Simulation summary

Compound  Space group  System  Method  Remark  Result  observed
Nb₅Se₄  I4/m, #87  at the lattice parameters of Hf₅Se₄  DFT (PBEsol)  -  bulk modulus 61 GPa  -
C₄H₂₁NO₆  P2₁/m, #11  pressurized to 0.5 GPa  rVV10  doubtful: two programs disagree under rVV10  hole mass (harmonic mean over directions) 4.323 m_e  -
zincblende cadmium(II) selenide  -  -  DFT (PBEsol)  doubtful: it includes the strain energy of another functional's geometry  formation energy -0.57 eV per atom  CdSe (α (hexagonal), P63mc): formation enthalpy = -136 kJ/mol (298 K)
InCdAgSe₃  Cc, #9  -  DFT (r2SCAN)  -  calculated band gap 0.33 eV  -
CaN6  Fddd  -1.2% biaxial strain in the (100) plane  hybrid DFT (HSE06)  -  longest distance from Ca to its first shell of neighbours 2.615 Å; strain normal to the (100) plane 0.857 %  -
V₂NbTaPbO₁₁  R3m, #160  (0001)-plane biaxial strain: +2%  DFT (PBEsol)  -  electron effective mass 0.90 electron masses  -
CuPN₂  I4̄2d, #122  -1.6% strain applied along the [001] axis  PET-OMat-S (machine-learned potential)  -  volume 9.7 Å³ per atom  -
Sn₃Te  P4/mmm, #123  -  rMS-RPBEl  -  reflectance at 589 nm 82.84 %; refractive index at 589 nm 1.739; extinction coefficient at 589 nm 5.748; refractive index at 193 nm 0.843; extinction coefficient at 193 nm 2.216  -
sodium rhenate(VII) (NaReO₄)  I4₁/amd, #141  -  DFT-LDA  -  hole mass (harmonic mean over directions) 2.781 m_e  -
Co₄HfGe₆  I4̄2m, #121  +1% strain along the [110] axis, no transverse cell relaxation  DFT-LDA  -  density of states within about 0.4 eV of the Fermi level 0.524 states/eV per atom  -
Al₃Mg  I4/mmm, #139  at the lattice parameters of VAl₃  DFT (PBEsol)  -  elastic Debye temperature 638.1 K  -
MnGe  P213  spins up-up-down-down  AM05  doubtful: it includes the strain energy of another functional's geometry  energy relative to the parallel start 49.66 meV per Mn atom  -